Mn4V2O9 (space group P-3c1) was studied in PBE+U, where its formation energy equals -2.20 eV/atom.